DFT results

Calculations on cubic perovskite CaFeO3 [Pm-3m] with PBEsol+DMFT yield a largest lasting moment of a d shell in the paramagnet of 3.607 μB and a largest instantaneous moment of a d shell of 3.787 μB.
With hybrid DFT (HSE06), we obtain for CdB$_{2}$TiO$_{6}$ [R-3] an elastic Debye temperature of 592.5 K.
With PET-OMat-S (machine-learned potential), we obtain for ScNb$_{2}$B$_{6}$ [P6/mmm] a lowest optical phonon at the zone centre (negative if imaginary) of 232.3 cm⁻¹.
Calculations on Mo$_{4}$SnPN$_{2}$ [P-6m2] with MACE-MPA-0 (machine-learned potential) (remark: doubtful: it relaxed to a cell whose proportions differ from the given one's by over 8%) yield a shear modulus (Hill average) of 54.40 GPa, a Young's modulus (Hill average) of 144.1 GPa, an elastic constant C11 of 186.6 GPa, an elastic constant C12 of 98.17 GPa, an elastic constant C13 of 113.3 GPa and an elastic constant C33 of 216.7 GPa.